Computed values

M05-2X gives C4H5N2O3P (space group P2_1/c) a calculated band gap of 7.28 eV.
OFR2 gives LuBiAl2O6 (space group P4/mmm) a calculated band gap of 2.91 eV.
DFT-r2SCAN predicts that Na2ZnSiSe4 (space group I-42m) (on the lattice of Na2CdSiSe4) has a calculated band gap of 1.32 eV.
DFT-PBEsol predicts that MgScNO (space group Pbcm) (at 4.5 GPa) has a calculated band gap of 1.39 eV.
HSE06+D3 predicts that C5H9I4Hg2NO2 (space group P1) has a calculated band gap of 3.58 eV.
PBEsol+SOC gives VPd6In (space group P4/mmm) a calculated band gap of 0.00 eV.
HISS predicts that CAsF5N2OTe2 (space group P2_1/c) has a calculated band gap of 2.36 eV.
GW (G0W0@r2SCAN) predicts that Ag6Si2O7 (space group C2/m) has a calculated band gap of 1.41 eV.
MS0 predicts that CSi5 (space group C222) (+4.5% biaxial strain in the (010) plane, other dimensions held) has a calculated band gap of 0.59 eV.
PBEsol+D3(BJ)-ATM predicts that MoPt4 (space group I4/mmm) has a calculated band gap of 0.00 eV.
DFT-r2SCAN gives FeB-type MnB (space group Pnma) (+0.75% biaxial strain in the (010) plane) a calculated band gap of 0.00 eV. When unstrained MnB (Pnma) is measured, the band gap is 0 eV (a metal, no gap).
r2SCAN0 gives GeS2 (space group P4_2/nmc) (+3% uniaxial strain along [001], other dimensions held) a calculated band gap of 3.33 eV. Experiment gives unstrained GeS2 (amorphous) an optical gap of 3.15 eV.
HSEsol predicts that Ca2NiN2 (space group I4/mmm) (+2.4% shear strain between [001] and [110]) has a calculated band gap of 2.35 eV.
HISS gives Sr2PtAuGa12 (space group I4/mmm) (+2% biaxial strain in the (100) plane) a calculated band gap of 0.00 eV.
PBEsol+D3 predicts that Cs3K2AuBi2 (space group R-3m) has a calculated band gap of 0.39 eV.
PBEsol+DMFT gives MnFePtCo (space group Imm2) (-2.4% uniaxial strain along [100]) a calculated band gap of 0.00 eV.